Compound; Symmetry; System; Functional; Remark; Result
BAs; F-43m; under a constant hydrostatic tension of 2 GPa, in shear on (111) along [11-2], other stresses relaxed, stress and strain counted from the hydrostatic state; DFT (r2SCAN); -; "ΔV/V_0 at shear strain γ = 42% -1.5 %; ΔV/V_0 at shear strain γ = 45.5% -1.5 %"
quartz-type GeO2; -; Y substitutional on Ge, charge +1, spin 1, about C1 symmetry, nucleus: O with 1 Ge at 1.78 Å, with the most spin; hybrid DFT (HSE06); "a lower, rearranged state exists; the ground state is unsure"; site-projected net spin of p character (PAW sphere) 0.757 electrons
non-crystalline HfO2 on top of a single WS2 monolayer; -; "Hf atom (bonded to 5 O at 1.94 to 2.56 Å and 1 S at 2.93 Å; 2.0 Å from the defect's centre; 1.4 Å into the amorphous HfO2 from the interface) at an O dangling bond (backed by two Hf) (charge -1; 1.2 Å into the amorphous HfO2 from the interface) in a stack"; HSE06 ΔSCF on HSE06+D3(BJ) geometries; "atoms' shifts narrowly missed their lab check; one small model of the interface; the frozen core made Hf's shifts 21% too large in test molecules"; Hf 4f core-electron binding energy shift (ΔCEBE), zeroed at the interior average of the amorphous HfO2 film without the defect -0.86 eV
quartz (SiO2); P3221, no. 154; defect pair of an interstitial Na atom and a Mg substitutional on Si, q = -1; DFT (r2SCAN); such values missed their lab check; "ΔE_B(O 1s) w.r.t. perfect bulk (initial-state approx., 1 atom, 1.6 Å from defect center) -2.90 eV; ΔE_B(O 1s) w.r.t. perfect bulk (initial-state approx., 1 atom, 1.7 Å from defect center) -2.90 eV; ΔE_B(O 1s) w.r.t. perfect bulk (initial-state approx., 1 atom, 1.9 Å from defect center) -3.01 eV; ΔE_B(Si 2p) w.r.t. perfect bulk (initial-state approx., 1 atom, 2.8 Å from defect center) -1.57 eV; ΔE_B(O 1s) w.r.t. perfect bulk (initial-state approx., 1 atom, 2.9 Å from defect center) -0.73 eV; ΔE_B(Si 2p) w.r.t. perfect bulk (initial-state approx., 1 atom, 2.9 Å from defect center) -1.65 eV"
chlorinated α-Al2O3(0001), with 5.1 terminal Cl and 5.1 bridging OH per nm²; -; recoil ejection of Cl from the surface, outermost Cl coordinated to 1 Al of the surface, kicked straight out along the normal, lateral cell area 1.37 nm², 0 K; DFT (r2SCAN); -; "pre-kick Cl-Al surface-attachment bond length 2.09 angstrom; pre-kick Bader charge of the kicked Cl -0.79 e; average net atomic charge (Bader) per Al atom bonded to it before the recoil is applied 2.45 e"
CF on O-precovered Ru(0001) (9.8 O/nm²); -; 1.02 nm² surface supercell; rev-vdW-DF2; this method missed its lab check on clean surfaces; "formation energy taking CH4(g), HF(g) and H2(g) as reference states 1.73 eV; change in E_ads with respect to the pristine surface (positive = less strongly bound) 0.69 eV"
GaN(0001), with three Cl for every four top Ga atoms; -; reaction Ga* + Cl* + HI(g) → GaI* + HCl(g) at a top Ga atom (originally bonded to 3 N and 2 Cl), 1.05 nm² cell; r2SCAN+rVV10; "not checked against measurements; the polar slab has an unscreened field"; ΔE of ligand uptake -0.19 eV
orthorhombic Si2N2O; Cmc21, no. 36; decohesion between adjacent (100) planes, sinoite structure, axes c < b < a, cut through an atomic plane whose atoms are shared between the two sides, O-terminated on both; PBEsol on rescaled r2SCAN geometries; "not checked against measurements; may be of another magnetic state; this cut was chosen for its relaxed work, and a flat one may break fewer bonds"; "unrelaxed cleavage energy (total for both faces) 6.30 J/m2; ideal cleavage strength (rigid separation, estimated at the opening where the r2SCAN stress peaks) 51.5 GPa"
amorphous In-Zn oxide (In:Zn = 1:3); -; "O atom (bonded to 4 Zn; 3.08 Å from the defect) at an O vacancy (charge +2; the missing O was bonded to 1 In and 3 Zn; nearest metals Zn at 2.2 Å, Zn at 2.2 Å, In at 2.6 Å, Zn at 2.6 Å and Zn at 3.5 Å)"; HSE06 on r2SCAN geometries; "such values missed their lab check; a learned potential made the glass"; oxygen-17 quadrupolar coupling C_Q 3.32 MHz
bare Pd(111) slab; -; F atom (bonded to 3 Pd of the surface) of reacted NF3 (split into F2N (on Pd) and F (on Pd)), coverage = 0.95/nm2; RPBE ΔSCF on r2SCAN+rVV10 geometries; "its lab check passed, but had no case like this; other products may be lower"; F 1s binding energy (referenced to the Fermi level, calibrated to one measured line) 682.06 eV
TiAl; P4/mmm; L10 structure, under a constant hydrostatic tension of 2 GPa, in tension along [001], other stresses relaxed, stress and strain counted from the hydrostatic state; DFT (PBEsol); past the first instability in r2SCAN; "true tensile stress at 35% strain 27.6 GPa; true tensile stress at 37.5% strain 27.6 GPa; true tensile stress at 40% strain 27.3 GPa; true tensile stress at 42.5% strain 26.8 GPa"
amorphous Al2O3 film on bixbyite-phase In2O3(001); -; "added Fe atom (bonded to 6 O at 2.01 to 2.18 Å; 3.7 Å into the bixbyite In2O3 from the interface) at Fe on In's site with added H (charge +1; spin moment 5 μB; 3.8 Å into the bixbyite In2O3 from the interface) in a stack"; hybrid DFT (HSE06); one small model of the interface; ground-state Fe partial charge from intrinsic atomic orbitals 1.85 e
AlN; -; Mn substitutional on Al, charge +2, spin 1, about C3v symmetry, nucleus: Mn with 4 N at 1.80 to 1.81 Å, part of the defect and with the most spin; hybrid DFT (HSE06); "transition-metal guests' couplings missed their lab check; the orbital term is left out, and may be large"; "manganese-55 hyperfine tensor eigenvalue closest to zero -54.8 MHz; intermediate-magnitude principal value of the ⁵⁵Mn hyperfine tensor -82.8 MHz; A(⁵⁵Mn) principal value of largest magnitude -82.8 MHz; core contribution to the isotropic hyperfine coupling A_iso(⁵⁵Mn) -272 MHz"
GeSe2 glass; -; reaction Ge-Se + HBr → Ge-Br + H-Se of one molecule with one Ge-Se bond, at the transition state for one representative 2.65 Å Ge–Se bond, attacked Ge coordinated by 3 Se, leaving Se by 3 Ge at 97° and 105° to that bond; r2SCAN+rVV10; "a learned potential made the glass; the attacked bond doesn't fully break"; "QTAIM charge of the attacked Ge center 0.74 e; leaving Se Bader charge -0.59 e; Bader effective charge of the Br atom originating from the molecule -0.14 e; partial charge (Bader) on the transferred H 0.16 e"
reaction Rh(EtCp)(cod)* → Rh(cyclo[CCH2CH2CHCHCH2CH2CH])(EtCp)* + H* on Rh(100); -; cod: 1,5-cyclooctadiene; harmonic transition-state theory on RPBE//rev-vdW-DF2; "an adsorbate's ring lies on the surface, and has nearly left its metal; the path may rise further; only an estimate, as no saddle converged; further bonds break past the saddle"; log10 of the site-normalized backward rate constant in s⁻¹ at unit coverages, 300 °C 3.2
the aqueous cleavage of the Si-Si bond of Si(OH)3-Si(SiH3)2GeH3 (a cluster model of SiGe) by HF2⁻; -; 3 further explicit waters, etchant at 1 mol/L, associative path; ωB97M-V/SMD//B3LYP-D4; "this method missed its lab check; the change with temperature is unreliable"; "activation free energy at 80 °C (largest rise from the reactants or any earlier minimum) 44.9 kJ mol⁻¹; base-10 logarithm of the per-bond Eyring rate in s⁻¹ at 80 °C and an etchant concentration of 1 mol L⁻¹ 6.2"